Computed values

Q: What does HSE06 on r2SCAN geometries give for Mo on Si's site at the 30° Shockley partial in Si (space group Fd-3m) (Burgers vector 1/6⟨112⟩, line along ⟨110⟩, glide plane (111), core structure: glide set, with its core atoms paired along the line, one defect per 15.4 Å of line) (remark: the same calculation in r2SCAN missed its lab check)?
A: The binding energy to the dislocation (positive = attractive) at a Fermi level 0.16 eV above the VBM is 0.75 eV and the binding energy to the dislocation (positive = attractive) at a Fermi level 1.11 eV above the VBM is 0.83 eV.

Task: estimate the DFT (r2SCAN) result for Se_As at the Ga-core Lomer edge dislocation in cubic GaAs (space group F-43m, cubic) (Burgers vector 1/2⟨110⟩, line along ⟨110⟩, glide plane (001), core structure: 5/7 ring, one defect per 16.0 Å of line) (remark: this method missed its lab check in Si; includes the potential of a charged line, which depends on the cell; the crystal between the cell's cores is strongly sheared).
Answer: binding energy to the dislocation (positive = attractive) at a Fermi level 0.24 eV above the VBM 0.83 eV and binding energy to the dislocation (positive = attractive) at a Fermi level 0.37 eV above the VBM 0.83 eV

Q: What does HSE06 on r2SCAN geometries give for substitutional As on the Si site at the Si-core 90° Shockley partial in the basal plane of hexagonal SiC (space group P63mc, hexagonal) (4H polytype, Burgers vector 1/3⟨1-100⟩, line along ⟨11-20⟩, glide plane (0001), core structure: glide set, with the single-period reconstruction, one defect per 12.3 Å of line) (remark: the same calculation in r2SCAN missed its lab check in Si)?
A: The binding energy to the dislocation (positive = attractive) at a Fermi level 0.76 eV above the VBM is 0.82 eV and the binding energy to the dislocation (positive = attractive) at a Fermi level 2.61 eV above the VBM is 2.18 eV.